Calculated properties

bare Ta(110), C atom (bonded to H and 2 C, and to 2 Ta of the surface; C-C 1.50 Å, C-surface Ta 2.37 to 2.45 Å) of intact adsorbed pyridine, coverage 0.81 per nm² by PBEsol ΔSCF on r2SCAN+rVV10 geometries (remark: its lab check passed, but had no case like this) → C 1s binding energy (referenced to the Fermi level, calibrated to one measured line) 284.34 eV
HfO4Zr in P21, No. 4, Rh on the Hf site, ordered alloy by r2SCAN with HSE06 band edges (remark: less sure for a partly filled d or f shell; the host's gap may be too narrow) → (1-/2-) CTL above the VBM 3.64 eV, (1-/2-) CTL below the CBM 2.07 eV, (2-/3-) CTL above the VBM 4.05 eV, (2-/3-) CTL below the CBM 1.66 eV
amorphous Ga-Zn-O with Ga:Zn = 2:1, O atom (bonded to 1 Ga and 3 Zn; 2.84 Å from the defect) at an O vacancy holding one H (charge +1; as H on metal; the missing O was bonded to 2 Ga and 2 Zn; nearest metals Zn at 1.9 Å, Ga at 1.9 Å, Zn at 2.4 Å, Ga at 2.4 Å and Zn at 3.4 Å) by LAK on r2SCAN geometries (remark: such values missed their lab check; a learned potential made the glass) → electric quadrupole coupling constant C_Q of the O-17 nucleus 1.53 MHz
the aqueous equilibrium [Ge(OH)6]²⁻ + C7H6O3 ⇌ [Ge(C7H4O3)(OH)4]²⁻ + 2 H2O, ligand, in any protonation state: salicylate by ωB97M-V/SMD//B3LYP-D4 with 12 explicit outer waters plus a DLPNO-CCSD(T) correction found without them (remark: not checked against measurements, and ωB97M-V/SMD's mean absolute error on binding constants is 2.5 log units) → log10(Keq) at T = 25 °C 13.8
amorphous multicomponent oxide with In, Ga and Zn cations in a mole ratio of 2:1:2, O atom (bonded to 4 In at 2.16 to 2.21 Å), quenched, defect-free, sample ID 6 by LAK on r2SCAN geometries (remark: such values missed their lab check; a learned potential made the glass) → electric quadrupole coupling constant C_Q of the O-17 nucleus 2.01 MHz
amorphous In-Zn-O with In:Zn = 2:1, O atom (neighbours In at 2.04 Å (which has 5 O), In at 2.12 Å (6 O), In at 2.30 Å (6 O), In at 2.42 Å (6 O)), no defects, quench #2, broadening = 1 eV, energy calibrated to expt. ZnO peak by r2SCAN with a full core hole (remark: not checked against measurements; a learned potential made the glass) → maximum cross-section σ_max of the 1st of 3 O K-edge absorption peaks 0.86 Mb, O K-edge XANES peak height (absolute cross section, 2nd of 3 peaks) 0.65 Mb, σ_abs at the 3rd of 3 O K-edge peaks 0.85 Mb
rearranged form of bare monoclinic HfO2(001), then modified (added HCl: 2.8 per nm²), recoil ejection of HfCl from the surface, whole HfCl group kicked along the outward surface normal, 5 Hf–O bonds to the surface, group's Hf atom 2.05 Å below the topmost atom, 1.06 nm² cell, 0 K by r²SCAN (remark: not checked against measurements) → energy required to fully detach neutral HfCl without re-optimisation of either fragment 19.72 eV
amorphous In2O3 (a-In2O3), O atom (bonded to 4 In; 2.99 Å from the defect) at an O vacancy (charge 0; the missing O was bonded to 4 In; nearest metals In at 2.0 Å, In at 2.1 Å, In at 2.3 Å, In at 2.8 Å and In at 3.4 Å) by LAK on r2SCAN geometries (remark: such values missed their lab check; a learned potential made the glass; the structure isn't a minimum in HSE06; it may ionize in a larger cell) → electric quadrupole coupling constant C_Q of the O-17 nucleus -2.23 MHz
H-covered Si(110) with one adatom bound to each topmost Si, etch step (*Si)SiF3 + HF(g) + HF(g) → *SiH + HF(g) + SiF4(g) (HF breaking the last Si-Si back bond, with a second HF as the proton's relay; once the site has reacted with 2 HF), 1.25 nm² slab model by r2SCAN+rVV10 (remark: the relay never takes the proton) → vibrational zero-point correction to ΔE‡ with respect to the pre-reaction adsorption complex -0.18 eV, ZPE correction to ETS (referenced to the separated reactants) -0.04 eV
wurtzite GaN, F–Al complex (F_i–Al_Ga), charge 0, spin 1/2, about Cs symmetry, nucleus: Ga with 4 N at 1.88 to 1.95 Å, 1.88 Å from the atom with the most spin by HSE06 (remark: this charge is never the stable one; the isotropic part lacks core polarization) → gallium-69 hyperfine parameter along the principal axis of weakest coupling -103 MHz, intermediate-magnitude principal value of the ⁶⁹Ga hyperfine tensor -108 MHz, largest-magnitude principal value of the ⁶⁹Ga hyperfine tensor -108 MHz
MgO in Fm-3m, Ga on Mg's site next to interstitial H, charge +1, spin 1/2, about C4v symmetry, nucleus: O with 5 Mg at 2.11 to 2.20 Å and 1 Ga at 2.12 Å, 2.56 Å from the atom with the most spin, mean of 4 alike by HSE06 (remark: this charge is never the stable one) → ¹⁷O A-tensor eigenvalue of smallest magnitude -66.2 MHz, ¹⁷O principal hyperfine coupling constant (middle by magnitude) -66.3 MHz, ¹⁷O HFC principal value Aii (greatest in magnitude) -103 MHz, core contribution to the ¹⁷O Fermi contact term 8.96 MHz
low quartz (O2Si), O–Hf complex (O_i–Hf_Si), Q = +2, S = 1, ~C1 by PBEsol on HSE06 geometries (remark: such values missed their lab check; not corrected for spin contamination) → DSS 47573 MHz, magnitude of the transverse zero-field splitting from dipolar spin-spin coupling alone 178 MHz
α-Al2O3 in R-3c, Ge on Al's site next to Zn on Al's site, charge -1, spin 1/2, about C3 symmetry, nucleus: O with 2 Al at 1.83 Å, 1 Ge at 1.99 Å and 1 Zn at 2.22 Å, 1.99 Å from the atom with the most spin, mean of 3 alike by PBEsol on HSE06 geometries (remark: this charge is never the stable one) → ¹⁷O Fermi contact term -57.6 MHz, ¹⁷O dipolar hyperfine coupling T (A∥ = a_iso + 2T) -9.75 MHz, e²qQ/h for ¹⁷O 2.89 MHz, spin density integrated over the atom's Voronoi cell 0.062 electrons
bare Si0.5Ge0.5(100), with buckled dimers (p(2×2)), surface Ge atom (bonded to 3 Si, and to Ga of the adsorbate; 0.3 Å below the adsorbate-free surface's top heavy atom) beside reacted GaEt3 (split into C4H10Ga (on Ge) and C2H5 (on Si)), coverage 0.82 per nm² by r2SCAN on r2SCAN+rVV10 geometries (remark: one random arrangement of the alloy; other products may be lower) → ground-state QTAIM charge of Ge -0.37 e, Bader charge of Ge with the core hole (hole charge included) -0.94 e
amorphous In-Ga-Zn oxide (In:Ga:Zn = 5:1:6), Zn atom (bonded to 4 O; 2.78 Å from the defect) at an O vacancy with one H 2.5 Å away (charge -1; as H on metal; the missing O was bonded to 2 In and 2 Zn; the metals nearest to the vacant site are In at 1.6 Å, In at 1.9 Å, In at 2.5 Å, Zn at 2.5 Å and Zn at 2.8 Å) by LAK on r2SCAN geometries (remark: such values missed their lab check; a learned potential made the glass; it may ionize in a larger cell; metals trap two of the electrons, and in HSE06 such forms are almost never as stable as charge +1; includes a lasting rearrangement of the glass) → ⁶⁷Zn NQCC (C_Q) 29.8 MHz
amorphous multicomponent oxide with In, Ga and Zn cations in a mole ratio of 1:4:1, O atom (neighbours Ga at 1.87 Å (which has 4 O), Ga at 2.04 Å (6 O), In at 2.08 Å (5 O)), no defects, quench #2, broadening = 1 eV, energy calibrated to expt. ZnO peak by r2SCAN with a full core hole (remark: not checked against measurements; a learned potential made the glass) → maximum cross-section σ_max of the 1st of 3 O K-edge absorption peaks 1.17 Mb, O K-edge XANES peak height (absolute cross section, 2nd of 3 peaks) 0.67 Mb, σ_abs at the 3rd of 3 O K-edge peaks 0.44 Mb
amorphous In-Zn-O with In:Zn = 1:1, O atom (bonded to 3 In and 1 Zn at 1.94 to 2.55 Å), quenched, defect-free, sample ID 5 by r2SCAN with semicore states (remark: such values missed their lab check; a learned potential made the glass) → electric quadrupole coupling constant C_Q of the O-17 nucleus -1.38 MHz
diffusion of the interstitial C along the coincidence interface of tetragonal WSi2(110) with Si-terminated 3C-SiC(111), domain-matched at 4:9 surface unit cells, 0.2° twist, SiC carrying strains of -1.7% and -2.5% by PBEsol (remark: the same calculation in r2SCAN missed its lab check; an idealized interface) → migration energy along [-111] 1.96 eV, migration energy barrier for the in-plane direction perpendicular to [-111] 1.96 eV, minimum migration barrier over directions, relative to the bulk value 1.03 eV, migration barrier in the easiest direction minus the bulk's, plus the segregation energy -2.89 eV
clean Co(0001), Cl atom (bonded to 3 Co of the surface; one of 2 alike) of reacted GaCl3 (split into ClGa (on Co) and 2 × Cl (on Co)), areal coverage of 1.19 per square nanometer by PBEsol ΔSCF on r2SCAN+rVV10 geometries (remark: its lab check passed, but had no case like this; other products may be lower) → Cl 2p3/2 binding energy (referenced to the Fermi level, calibrated to one measured line) 198.73 eV
ligand-dissociation step Rh(cyclo[CCHCHCHCH])(C2H4)2* ⟶ Rh(C2H4)2* + cyclo[CCHCHCHCH]* at the Rh(100) surface by harmonic transition-state theory on RPBE//rev-vdW-DF2 (remark: an adsorbate's ring lies on the surface, and has nearly left its metal; the saddle has no imaginary mode on a rigid slab) → log10 of the forward rate coefficient in s⁻¹ at 200 °C 8.0, log10 of the forward rate coefficient in s⁻¹ at 300 °C 8.8, log10 of the forward rate coefficient in s⁻¹ at 400 °C 9.4
intact Si-O bond near the Si4O5N2/Si interface on the (001) face, 1.4 Å into the amorphous Si4O5N2 from interface 1, total charge 0, reaction: among the atoms of Si-O + H2, a step that breaks H-H and forms Si-H and O-H by r2SCAN+rVV10 (remark: one path at one site in one model; not checked against measurements) → ΔEIS vs. neutral site + H2(g) -0.13 eV
clean rutile TiO2(110) surface, etch step *OH + *OH → *O + H2O(g) (H2O forming from OH and a neighbouring OH; once the site has reacted with 2 HCl), A = 1.15 nm² per surface cell by HSE06-D3(BJ)//r2SCAN+rVV10 (remark: not checked against measurements; sensitive to the slab's thickness; the initial surface may have a lower form) → reaction energy including product desorption 2.23 eV, surface reaction energy before product desorption 0.57 eV
InGaZnO4 in a low-density amorphous state at 4.75 g/cm³, O atom (neighbours Zn at 1.99 Å (which has 4 O), In at 2.03 Å (5 O), In at 2.08 Å (5 O)), no defects, quench #7, broadening = 1 eV, energy calibrated to expt. ZnO peak by LAK with a full core hole on r2SCAN geometries (remark: not checked against measurements; a learned potential made the glass) → maximum cross-section σ_max of the 1st of 3 O K-edge absorption peaks 0.93 Mb, O K-edge XANES peak height (absolute cross section, 2nd of 3 peaks) 0.54 Mb, σ_abs at the 3rd of 3 O K-edge peaks 0.36 Mb
adsorbed Co monomer at a type-B step (triangular microfacet) on Zr(0001) by transition-state theory on PBEsol (remark: the same calculation in r2SCAN+rVV10 missed its lab check on barriers; functionals disagree on its spin; only a scale, as the barrier is under 3 kT) → rate constant k(25 °C) per path for hops along the step's lower edge 8.2e+11 s⁻¹, rate constant k(100 °C) per path for hops along the step's lower edge 1e+12 s⁻¹, rate constant k(250 °C) per path for hops along the step's lower edge 1.3e+12 s⁻¹, rate constant k(400 °C) per path for hops along the step's lower edge 1.5e+12 s⁻¹
InP in F-43m, No. 216, Si_P at the In core of the 30° Shockley partial dislocation, Burgers vector 1/6⟨112⟩, line along ⟨110⟩, glide plane (111), core structure: glide set, with its core atoms paired along the line, one defect per 16.7 Å of line by r²SCAN (remark: this method missed its lab check in Si; includes the potential of a charged line, which depends on the cell) → binding energy of the defect to the dislocation, positive for attraction, Fermi level 65% of the way from VBM to CBM, charge state +1 at the core vs -1 in the bulk 0.43 eV, defect–dislocation interaction energy at defect charge q = -1, with attraction counted as positive 0.15 eV
tetragonal (P42/nmc) ZrO2 with Al on 3.12% of the cation sites and Cl on 1.56% of the anion sites, stress-free, one quasi-random Zr31AlO63Cl cell by HSE06 (remark: not checked against measurements) → mean optical dielectric constant 4.69
aqueous oxidation of the Si-Si bond of SiF3-SiH2PH2 (a cluster model of phosphorus-doped silicon) by HO2⁻, with 3 extra water molecules treated explicitly, 1 mol L⁻¹ etchant, oxidation via a multistep mechanism by ωB97M-V/SMD//B3LYP-D4 (remark: this method missed its lab check) → gas-phase electronic energy component of the Gibbs free energy of activation at 25 °C 21.8 kJ mol⁻¹, implicit solvation contribution to the free energy barrier at 25 °C 22.6 kJ mol⁻¹, ΔZPVE term in ΔG‡ (25 °C) -6.8 kJ mol⁻¹, thermal enthalpy contribution to the Gibbs free energy of activation at 25 °C 0.8 kJ mol⁻¹, −TΔS contribution to ΔG‡ at 25 °C -1.7 kJ mol⁻¹
reaction Al(C2H5)3* → Al(C2H5)2* + C2H5* on Al/Sc-terminated Al3Sc(111) precovered with 2.5 (Cp) per nm², lateral cell area: 2.03 nm² by r2SCAN+rVV10//rev-vdW-DF2 (remark: the same calculation in rev-vdW-DF2 missed its lab check on clean surfaces' barriers; the surface itself rearranges) → energy barrier for the surface reaction from the adsorbed initial state 0.32 eV
surface-hydroxylated m-ZrO2(-111) (4.5 OH_br/nm²), N atom (bonded to 2 C and Zr, and to Zr of the surface; one of 2 alike) of intact adsorbed ZrCp(NMe2)3, areal coverage of 0.75 per square nanometer by r2SCAN+rVV10 (remark: partly dissociated, with a bond stretched by over 18%; a bond of the surface opens) → bonded N–C distance 1.48 angstrom, bonded N–Zr distance 2.25 angstrom, adsorbate–surface N–Zr bond length 2.43 angstrom, perpendicular height above the outermost heavy atom of the adsorbate-free substrate 1.1 angstrom
gas-phase conversion of VCl4 to V(OOH)Cl3 via protonolysis by H2O2 with release of HCl by transition-state theory with Eckart tunneling on CCSD(T)//ωB97X-D3(BJ) (remark: the same calculation in ωB97M-V missed its lab check on rates; its basis overbinds saddles with such heavy atoms, so the barrier is probably too low) → log₁₀ of the rate coefficient in cm³ molecule⁻¹ s⁻¹ at 100 °C in the high-pressure limit -17.8, log₁₀ of the rate coefficient in cm³ molecule⁻¹ s⁻¹ at 200 °C in the high-pressure limit -17.0, log₁₀ of the rate coefficient in cm³ molecule⁻¹ s⁻¹ at 300 °C in the high-pressure limit -16.5, log₁₀ of the rate coefficient in cm³ molecule⁻¹ s⁻¹ at 400 °C in the high-pressure limit -16.1
TaC in Fm-3m, free-standing 2.9 nm thick (100) film, 13 atomic layers, 300 K, current along [011], by projection on atomic spheres by r²SCAN → fraction of the ballistic conductance carried by layer 1 from the top (Ta/C) 7.4 %, fraction of the ballistic conductance carried by layer 2 from the top (Ta/C) 8.7 %, fraction of the ballistic conductance carried by layer 3 from the top (Ta/C) 7.5 %, fraction of the ballistic conductance carried by layer 4 from the top (Ta/C) 7.1 %, fraction of the ballistic conductance carried by layer 5 from the top (Ta/C) 7.9 %, fraction of the ballistic conductance carried by layer 6 from the top (Ta/C) 7.7 %
amorphous In-Ga-Zn oxide (In:Ga:Zn = 10:1:1), O atom (neighbours Ga at 1.88 Å (which has 3 O), In at 2.10 Å (5 O), In at 2.14 Å (5 O); 2.59 Å from the defect) at an O vacancy with one H 2.7 Å away (charge -1; as H on metal; the missing O was bonded to 3 In; the metals nearest to the vacant site are Ga at 1.6 Å, In at 2.1 Å, In at 2.1 Å, In at 2.2 Å and In at 3.9 Å) by r²SCAN (remark: not checked against measurements; a learned potential made the glass; it may ionize in a larger cell; metals trap two of the electrons, and in HSE06 such forms are almost never as stable as charge +1; without the cell's charged background, about 0.2 eV higher per unit of positive charge; with the core hole its sign may differ) → O 1s binding energy shift without final-state effects, relative to the O average in the defect-free film -0.23 eV, initial-state O 1s core-level binding energy shift relative to the same atom in the defect-free structure 0.27 eV